Computed values

AlP (F-43m) with Si on 6.25% of the Al sites (1.5×10²¹ cm⁻³), periodic array of neutral dopants, at the undoped r2SCAN lattice, no spin-orbit coupling by LAK on r2SCAN geometries (remark: the same calculation in HSE06 missed its lab check) => Fermi level position above the VBM 2.775 eV, optical (conductivity) effective mass of electrons 0.528 mₑ, unscreened plasma frequency 1.99 eV
MgZnO2(Pmc21):Zr_Mg 6.25%, 1.3×10²¹ cm⁻³, neutral dopants arranged periodically in an ordered alloy, fixed undoped r2SCAN cell, without spin-orbit interaction by DFT (r2SCAN) (remark: the same calculation in HSE06 missed its lab check) => Fermi level position above the VBM 4.133 eV, energy upshift ΔE of the fundamental absorption edge 1.499 eV, optical (conductivity) effective mass of electrons 0.616 mₑ, unscreened plasma frequency 2.43 eV